Simulation summary

Within DFT-PBEsol, a single Ir adatom at an A step (with a square microfacet) of Rh(111) (remark: the adatom is metastable, as it's lower once it enters or rearranges the surface) is found to have a closest Rh contact distance at the base of the step of 2.48 angstrom, a Bader charge at the step's foot of -0.13 e and a magnitude of the Hirshfeld spin moment at the step's foot of 0.00 μB.